DFT results

With r²SCAN+rVV10, we obtain for C$_{26}$H$_{42}$Cl$_4$N$_4$O [P1, triclinic] an average QTAIM charge of C of 0.14 e, an average QTAIM charge of H of 0.13 e, an average QTAIM charge of O of -1.24 e, an average QTAIM charge of N of -1.22 e and an average QTAIM charge of Cl of -0.76 e. With DFT (r2SCAN), we obtain for Ag2V3SeS6 [Amm2] an average QTAIM charge of Ag of 0.41 e, an average QTAIM charge of V of 1.46 e, an average QTAIM charge of Se of -0.17 e and an average QTAIM charge of S of -0.84 e. With r²SCAN+rVV10, we obtain for KHgScBr6 [P-31c] an average QTAIM charge of K of 0.86 e, an average QTAIM charge of Hg of 0.80 e, an average QTAIM charge of Sc of 1.94 e and an average QTAIM charge of Br of -0.60 e. Calculations on LiCeIBr$_4$ [C2/m, monoclinic] with r²SCAN+rVV10 yield an average QTAIM charge of Li of 0.91 e, an average QTAIM charge of Ce of 2.00 e, an average QTAIM charge of I of -0.43 e and an average QTAIM charge of Br of -0.62 e. With DFT (r2SCAN), we obtain for Co2RhIr [I-4m2] an average QTAIM charge of Co of 0.38 e, an average QTAIM charge of Rh of -0.24 e and an average QTAIM charge of Ir of -0.52 e. With DFT (r2SCAN), we obtain for CaAuIn$_3$ intermetallic [I4mm, tetragonal] an average QTAIM charge of Ca of 1.45 e, an average QTAIM charge of Au of -1.31 e and an average QTAIM charge of In of -0.05 e. Calculations on HfZr5In6 [Immm] with DFT (r2SCAN) yield an average QTAIM charge of Hf of 0.78 e, an average QTAIM charge of Zr of 0.88 e and an average QTAIM charge of In of -0.86 e. With DFT (r2SCAN), we obtain for VNiRuGa intermetallic [I$\bar{4}$m2, tetragonal] an average QTAIM charge of V of 1.12 e, an average QTAIM charge of Ni of -0.38 e, an average QTAIM charge of Ru of -0.90 e and an average QTAIM charge of Ga of 0.17 e. With DFT (r2SCAN), we obtain for V$_3$Ir$_2$Pt intermetallic [Imma, orthorhombic] an average QTAIM charge of V of 1.17 e, an average QTAIM charge of Ir of -1.19 e and an average QTAIM charge of Pt of -1.14 e. With DFT (r2SCAN), we obtain for Ti$_3$CS [Cmcm, orthorhombic] an average QTAIM charge of Ti of 1.28 e, an average QTAIM charge of C of -2.14 e and an average QTAIM charge of S of -1.69 e. Calculations on Ce$_2$ICl$_5$ [Pm, monoclinic] with r²SCAN+U yield an average QTAIM charge of Ce of 2.08 e, an average QTAIM charge of I of -0.56 e and an average QTAIM charge of Cl of -0.72 e. Calculations on Ba$_3$MgZn$_7$ intermetallic [Cmcm, orthorhombic] with DFT (r2SCAN) yield an average QTAIM charge of Ba of 1.17 e, an average QTAIM charge of Mg of 1.32 e and an average QTAIM charge of Zn of -0.69 e. Calculations on zirconium sulfide (ZrS$_2$) [R$\bar{3}$m, rhombohedral] with r²SCAN+rVV10 yield an average QTAIM charge of Zr of 2.20 e and an average QTAIM charge of S of -1.10 e. With DFT (r2SCAN), we obtain for thortveitite-type Sc$_2$Si$_2$O$_7$ an average QTAIM charge of Sc of 2.17 e, an average QTAIM charge of Si of 3.34 e and an average QTAIM charge of O of -1.57 e. With DFT (r2SCAN), we obtain for K2NaIrF6 [I4/m] an average QTAIM charge of K of 0.91 e, an average QTAIM charge of Na of 0.90 e, an average QTAIM charge of Ir of 1.70 e and an average QTAIM charge of F of -0.74 e. With r²SCAN+rVV10, we obtain for Sr2In3PaSe6 [C2/m] an average QTAIM charge of Sr of 1.50 e, an average QTAIM charge of In of 0.63 e, an average QTAIM charge of Pa of 2.11 e and an average QTAIM charge of Se of -1.17 e. Calculations on Ta$_5$NbW$_6$ intermetallic [Immm, orthorhombic] with DFT (r2SCAN) yield an average QTAIM charge of Ta of 0.68 e, an average QTAIM charge of Nb of 0.73 e and an average QTAIM charge of W of -0.69 e. With r²SCAN+rVV10, we obtain for magnesium antimonide (Mg$_6$Sb$_5$) [R$\bar{3}$c, rhombohedral] an average QTAIM charge of Mg of 1.53 e and an average QTAIM charge of Sb of -1.84 e. Calculations on chromium manganese arsenide (CrMn$_2$As$_4$) [C2/m, monoclinic] with DFT (r2SCAN) yield an average QTAIM charge of Cr of 0.96 e, an average QTAIM charge of Mn of 0.84 e and an average QTAIM charge of As of -0.66 e. With DFT (r2SCAN), we obtain for strontium bismuth niobium oxide (Sr$_2$BiNbO$_6$) [Pn$\bar{3}$, cubic] an average QTAIM charge of Sr of 1.65 e, an average QTAIM charge of Bi of 1.93 e, an average QTAIM charge of Nb of 2.85 e and an average QTAIM charge of O of -1.35 e. Calculations on CaLaAuIn [F-43m] with DFT (r2SCAN) yield an average QTAIM charge of Ca of 1.37 e, an average QTAIM charge of La of 1.38 e, an average QTAIM charge of Au of -1.53 e and an average QTAIM charge of In of -1.22 e. Calculations on RhPtSi [F-43m] with DFT (r2SCAN) yield an average QTAIM charge of Rh of -0.42 e, an average QTAIM charge of Pt of -1.01 e and an average QTAIM charge of Si of 1.43 e. With DFT (r2SCAN), we obtain for V$_2$RuIr$_5$ intermetallic [Pbam, orthorhombic] an average QTAIM charge of V of 1.38 e, an average QTAIM charge of Ru of -0.07 e and an average QTAIM charge of Ir of -0.54 e. With DFT (r2SCAN), we obtain for Pd$_{12}$Cu$_3$Ag intermetallic [P4/mmm, tetragonal] an average QTAIM charge of Pd of -0.09 e, an average QTAIM charge of Cu of 0.31 e and an average QTAIM charge of Ag of 0.16 e. With DFT (r2SCAN), we obtain for Sr$_2$Mg$_{16}$Al intermetallic [R3m, rhombohedral] an average QTAIM charge of Sr of 1.28 e and an average QTAIM charge of Al of -2.19 e. With DFT (r2SCAN), we obtain for ZrTi$_4$Pd$_5$ intermetallic [P4/mmm, tetragonal] an average QTAIM charge of Zr of 1.14 e, an average QTAIM charge of Ti of 1.29 e and an average QTAIM charge of Pd of -1.26 e. With DFT (r2SCAN), we obtain for potassium sodium nickel oxide (KNa$_2$NiO$_2$) [P2$_1$/c, monoclinic] an average QTAIM charge of K of 0.75 e, an average QTAIM charge of Na of 0.85 e, an average QTAIM charge of Ni of 0.30 e and an average QTAIM charge of O of -1.37 e. Calculations on La3NiCu2 [Pnma] with DFT (r2SCAN) yield an average QTAIM charge of La of 1.10 e, an average QTAIM charge of Ni of -1.00 e and an average QTAIM charge of Cu of -1.15 e. With DFT (r2SCAN), we obtain for MgPd6Sb2 [C2/m] an average QTAIM charge of Mg of 1.61 e, an average QTAIM charge of Pd of -0.40 e and an average QTAIM charge of Sb of 0.40 e. Calculations on samarium gold arsenide (SmAuAs$_2$) [Cmce, orthorhombic] with DFT (r2SCAN) yield an average QTAIM charge of Sm of 1.65 e, an average QTAIM charge of Au of -0.29 e and an average QTAIM charge of As of -0.68 e. Calculations on Zr$_2$TiNi$_3$PdAs$_4$ [Pm, monoclinic] with DFT (r2SCAN) yield an average QTAIM charge of Zr of 1.64 e, an average QTAIM charge of Ti of 1.42 e, an average QTAIM charge of Ni of -0.20 e, an average QTAIM charge of Pd of -0.46 e and an average QTAIM charge of As of -0.91 e. Calculations on PdPtZn intermetallic [Cm, monoclinic] with DFT (r2SCAN) yield an average QTAIM charge of Pd of -0.17 e, an average QTAIM charge of Pt of -0.45 e and an average QTAIM charge of Zn of 0.63 e.